Computed values

Q: What does r2SCAN meta-GGA give for trigonal LiAlW2N4 (No. 164)?
A: The ΔEf is -0.92 eV atom⁻¹.

Q: What does linear response in LDA give for cubic CaYIr4 (No. 216)?
A: The maximum Stoner factor is 0.57.